Calculated properties

| Crystal | Symmetry | Method | Result |
|---|---|---|---|
| tetragonal rubidium magnesium arsenide RbMg4As3 | P4/mmm, #123 | r2SCAN | softest optical mode frequency at q = 0 (negative if unstable) 38.89 cm⁻¹; lattice thermal conductivity (κxx + κyy + κzz)/3 at 300 K 2.272 W/mK; 300 K lattice thermal conductivity (LTC) transverse to the c axis 3.123 W/mK; lattice contribution to the c-axis thermal conductivity at 300 K 0.569 W/mK; mean phonon thermal conductivity κph at 300 K, excluding phonon-isotope scattering 2.338 W/mK |
| rhombohedral BaPdHgIn intermetallic | R3m, #160 | r2SCAN | softest optical mode frequency at q = 0 (negative if unstable) 46.84 cm⁻¹ |
| orthorhombic silver copper oxide AgCuO2 | Pmmm, #47 | PET-OMAD-S (machine-learned potential) | softest optical mode frequency at q = 0 (negative if unstable) 98.92 cm⁻¹ |
| orthorhombic rubidium copper vanadium sulfide RbCu2VS4 | Ama2, #40 | r2SCAN | softest optical mode frequency at q = 0 (negative if unstable) 48.49 cm⁻¹ |